Computed values

Task: estimate the LDA result for TaMoS4 (Pm, no. 6).
Answer: DOS within ~0.2 eV of EF 0.452 states/eV per atom

Q: What does LDA give for TaMo2 (Fmmm) (+1.5% biaxial strain in the (001) plane, other dimensions held)?
A: The DOS within ~0.2 eV of EF is 0.553 states/eV per atom.

Task: estimate the PBEsol result for MoP (P-6m2).
Answer: DOS within ~0.2 eV of EF 0.385 states/eV per atom and mean Fermi velocity ⟨vF⟩ 6.291 10⁵ m/s

Task: estimate the PBE+D3(BJ) result for InSn (P63/mmc) (+0.5% biaxial strain in the (11-20) plane) (remark: doubtful).
Answer: DOS within ~0.2 eV of EF 0.556 states/eV per atom and mean Fermi velocity ⟨vF⟩ 10.77 10⁵ m/s

Task: estimate the PW91 result for HfNbCN (R3m, no. 160).
Answer: DOS within ~0.2 eV of EF 0.329 states/eV per atom and mean Fermi velocity ⟨vF⟩ 6.701 10⁵ m/s

Q: What does PBEsol give for IrNiGeSi (Pm, no. 6)?
A: The DOS within ~0.2 eV of EF is 0.179 states/eV per atom.

Task: estimate the PW91 result for WN (P63mc, no. 186).
Answer: DOS within ~0.2 eV of EF 0.694 states/eV per atom

Task: estimate the WC result for LaPt3Ga2 (P6/mmm, no. 191) (biaxially strained by +1% in the (0001) plane).
Answer: DOS within ~0.2 eV of EF 0.358 states/eV per atom, strain energy per atom 2.968 meV/atom and average of the two in-plane principal stresses (tension taken as positive) 2.676 GPa

Q: What does PBE give for Cr3FeSi4 (R3, no. 146) (biaxially strained by +3.6% in the (0001) plane)?
A: The DOS within ~0.2 eV of EF is 0.788 states/eV per atom, the spin polarization near the Fermi level is -9.43 %, the highest spin magnetic moment among all atomic sites is 0.943 Bohr magnetons and the average of the two in-plane principal stresses (tension taken as positive) is 12.27 GPa.

Q: What does WC give for ZrSi (Cmmm) (on the lattice of TiSi)?
A: The DOS within ~0.2 eV of EF is 0.340 states/eV per atom.

Q: What does PBE give for CeC (Fm-3m, no. 225)?
A: The DOS within ~0.2 eV of EF is 0.860 states/eV per atom and the mean Fermi velocity ⟨vF⟩ is 3.033 10⁵ m/s.

Q: What does LDA give for TiPdGe (P-62m, no. 189)?
A: The DOS within ~0.2 eV of EF is 0.506 states/eV per atom.

Task: estimate the WC result for BaBiO3 (Pm-3m).
Answer: DOS within ~0.2 eV of EF 0.164 states/eV per atom

Task: estimate the PBE result for ordered Mg0.5Cd0.5SnSe2 (Cmmm, no. 65).
Answer: DOS within ~0.2 eV of EF 0.151 states/eV per atom

Task: estimate the BLYP result for CdBe5Sb4 (P-42m) (remark: doubtful).
Answer: DOS within ~0.2 eV of EF 0.155 states/eV per atom

Q: What does MS2 give for BaPd2P2 (P4/mmm, no. 123) (in the BaPd2As2 lattice)?
A: The DOS within ~0.2 eV of EF is 0.208 states/eV per atom.